[r²SCAN] AuFeY2C in P4/mmm: principal component of the electric field gradient at the gold site = 2.11 ×10²¹ V/m², EFG asymmetry (Au) = 0.00
[r²SCAN] Y3PdPt8 in R3m: principal component of the electric field gradient at the palladium site = 0.25 ×10²¹ V/m², Pd quadrupolar coupling constant CQ (absolute value) = 4.06 MHz, frequency of the uppermost Pd NQR line = 1.22 MHz
[r²SCAN] PtPd2LaSi in I4mm: principal component of the electric field gradient at the platinum site = -29.2 ×10²¹ V/m², EFG asymmetry (Pt) = 0.00
[r²SCAN] Co9MgY2 in R3m: principal component of the electric field gradient at the magnesium site = 0.15 ×10²¹ V/m², EFG asymmetry (Mg) = 0.99, Mg quadrupolar coupling constant CQ (absolute value) = 0.698 MHz, frequency of the uppermost Mg NQR line = 0.185 MHz
[r²SCAN] PdAuF6 in P-1: principal component of the electric field gradient at the gold site = -30.2 ×10²¹ V/m², EFG asymmetry (Au) = 0.18, Au quadrupolar coupling constant CQ (absolute value) = 399 MHz, frequency of the uppermost Au NQR line = 201 MHz
[r²SCAN] Sr6IrAu3 in P21/c: principal component of the electric field gradient at the iridium site = 2.41 ×10²¹ V/m², EFG asymmetry (Ir) = 0.80, Ir quadrupolar coupling constant CQ (absolute value) = 47.5 MHz, frequency of the uppermost Ir NQR line = 26.2 MHz
[r²SCAN] Os2Mg4LiH13 in P63/mmc: principal component of the electric field gradient at the osmium site = 0.085 ×10²¹ V/m², EFG asymmetry (Os) = 0.00
[r²SCAN] AlMnPt2 in P4/mmm: principal component of the electric field gradient at the platinum site = 9.29 ×10²¹ V/m², EFG asymmetry (Pt) = 0.00
[r²SCAN] PtPd2Sb4 in C2/m: principal component of the electric field gradient at the platinum site = -3.71 ×10²¹ V/m², EFG asymmetry (Pt) = 0.82
[r²SCAN] Hg2LiRbF8 in P-1: principal component of the electric field gradient at the mercury site = 16.2 ×10²¹ V/m², EFG asymmetry (Hg) = 0.17, Hg quadrupolar coupling constant CQ (absolute value) = 151 MHz, frequency of the uppermost Hg NQR line = 76.0 MHz
[r²SCAN] Al4Ga3AuBa2 in P-4m2: principal component of the electric field gradient at the gold site = -13.7 ×10²¹ V/m², EFG asymmetry (Au) = 0.00
[r²SCAN] Al3Au2RhHf3 in P-62m: principal component of the electric field gradient at the gold site = -13.7 ×10²¹ V/m², EFG asymmetry (Au) = 0.00, Au quadrupolar coupling constant CQ (absolute value) = 182 MHz, frequency of the uppermost Au NQR line = 90.8 MHz
[r²SCAN] IrSr2O5 in Pnma: principal component of the electric field gradient at the iridium site = -16.4 ×10²¹ V/m², EFG asymmetry (Ir) = 0.15, Ir quadrupolar coupling constant CQ (absolute value) = 324 MHz, frequency of the uppermost Ir NQR line = 162 MHz
[r²SCAN] Au2Sc2Ca in P4/mbm: principal component of the electric field gradient at the gold site = -17.3 ×10²¹ V/m², EFG asymmetry (Au) = 0.79, Au quadrupolar coupling constant CQ (absolute value) = 229 MHz, frequency of the uppermost Au NQR line = 126 MHz
[r²SCAN] GaTaPt2 in P63/mmc: principal component of the electric field gradient at the platinum site = -1.70 ×10²¹ V/m², EFG asymmetry (Pt) = 0.00
[r²SCAN] Zn3Ir2Zr3 in P-62m: principal component of the electric field gradient at the iridium site = 27.2 ×10²¹ V/m², EFG asymmetry (Ir) = 0.00
[r²SCAN] Pt2LaSb2 in P4/nmm: principal component of the electric field gradient at the lanthanum site = -0.13 ×10²¹ V/m², La quadrupolar coupling constant CQ (absolute value) = 0.642 MHz, frequency of the uppermost La NQR line = 0.138 MHz
[r²SCAN] Sr2Ni3IrGe4 in P-4m2: principal component of the electric field gradient at the iridium site = -0.63 ×10²¹ V/m², EFG asymmetry (Ir) = 0.00
[r2SCAN+rVV10] BiZnSr3 in C2/m: principal component of the electric field gradient at the zinc site = 3.00 ×10²¹ V/m², EFG asymmetry (Zn) = 0.75, Zn quadrupolar coupling constant CQ (absolute value) = 8.85 MHz, frequency of the uppermost Zn NQR line = 2.44 MHz, principal component of the electric field gradient at the bismuth site = 13.7 ×10²¹ V/m², EFG asymmetry (Bi) = 0.52
[r²SCAN] LuPt2Si2 in I4/mmm: principal component of the electric field gradient at the silicon site = -0.51 ×10²¹ V/m²
[r²SCAN] Ca2Ir2Sn in C2/c: principal component of the electric field gradient at the iridium site = -14.5 ×10²¹ V/m², EFG asymmetry (Ir) = 0.69
[r²SCAN] InPtNi2 in I4/mmm: principal component of the electric field gradient at the platinum site = -5.12 ×10²¹ V/m², EFG asymmetry (Pt) = 0.00
[r2SCAN+rVV10] OsNa3Br8 in C222: principal component of the electric field gradient at the osmium site = -1.84 ×10²¹ V/m², EFG asymmetry (Os) = 0.66, Os quadrupolar coupling constant CQ (absolute value) = 38.2 MHz, frequency of the uppermost Os NQR line = 20.5 MHz
[r²SCAN] CoAuSnSe3 in Cmcm: principal component of the electric field gradient at the gold site = -32.5 ×10²¹ V/m², EFG asymmetry (Au) = 0.07
[r²SCAN] Pt3RuY2Si4 in P-4m2: principal component of the electric field gradient at the ruthenium site = -2.74 ×10²¹ V/m², Ru quadrupolar coupling constant CQ (absolute value) = 30.5 MHz, frequency of the uppermost Ru NQR line = 9.14 MHz
[r2SCAN+U] Pu3HgK2O12 in P-1: principal component of the electric field gradient at the mercury site = -58.3 ×10²¹ V/m², EFG asymmetry (Hg) = 0.33, Hg quadrupolar coupling constant CQ (absolute value) = 546 MHz, frequency of the uppermost Hg NQR line = 278 MHz
[r²SCAN] GaPt3B in R32: principal component of the electric field gradient at the platinum site = 9.05 ×10²¹ V/m², EFG asymmetry (Pt) = 0.68
[r2SCAN+rVV10] PtNa3Sb2 in Immm: principal component of the electric field gradient at the platinum site = -22.7 ×10²¹ V/m², EFG asymmetry (Pt) = 0.48
[r2SCAN+rVV10] PtRhTe4 in P2/m: principal component of the electric field gradient at the platinum site = 7.90 ×10²¹ V/m², EFG asymmetry (Pt) = 0.27
[r²SCAN] Ir2Ru6Cr in C2/m: principal component of the electric field gradient at the iridium site = -3.44 ×10²¹ V/m², EFG asymmetry (Ir) = 0.86
[r²SCAN] Au2Ge2Bi in I4/mmm: principal component of the electric field gradient at the gold site = -14.0 ×10²¹ V/m², EFG asymmetry (Au) = 0.00, Au quadrupolar coupling constant CQ (absolute value) = 185 MHz, frequency of the uppermost Au NQR line = 92.3 MHz
[r2SCAN+rVV10] AuSr6P2N in P21/c: principal component of the electric field gradient at the gold site = -54.9 ×10²¹ V/m², EFG asymmetry (Au) = 0.19, Au quadrupolar coupling constant CQ (absolute value) = 726 MHz, frequency of the uppermost Au NQR line = 365 MHz